Calculated properties

r2SCAN meta-GGA predicts that Sn2(AsO4)(PO4)(OH)2·2H2O in P1 has a shear modulus of elasticity of 26 GPa and a modulus of elasticity in tension of 66 GPa.
r2SCAN+U+rVV10 gives CuGe₂O₅ in P2₁/m a heat of formation of -1.56 eV atom⁻¹.
r2SCAN meta-GGA gives Ca₂Ir₂Th in I4/mmm a magnetic moment per atom of 0.00 μB per atom.
r2SCAN+U gives LaMoO₃ in Pnma a shear modulus of elasticity of 69 GPa and a modulus of elasticity in tension of 183 GPa.
BEEF-vdW against the same mixture relaxed again predicts that MoN₅Si₂Ta in P-6m2 (compare: mixture) has a BEEF-vdW energy relative to the mixture of competing phases of 62 meV atom⁻¹.
r2SCAN meta-GGA gives N₂₈Ti₂₇ in P-3m1 a bulk elastic modulus of 294 GPa.
r2SCAN meta-GGA predicts that AlCaCu in Pbcm has a surface energy for the energetically favored orientation and termination of 0.50 J m-2 and a WF of the most easily formed facet in its most stable termination of 2.81 eV.
r2SCAN meta-GGA predicts that a (010)-oriented surface of AlB₂W₂ in Cmmm has a surface energy γ of 2.35 J m-2.